Computed values

Crystal, Space group, System, Method, Result
In5AlAs4Sb2, P3m1, "tin-for-indium substitution (Sn(In)) (site 2 of 5), substitution level 1/15", HSE06, computed E_LUMO − E_HOMO 0.000 eV
RuIr2Co, I4/mmm, -, MACE-MPA-0 (machine-learned potential), incompressibility 330 GPa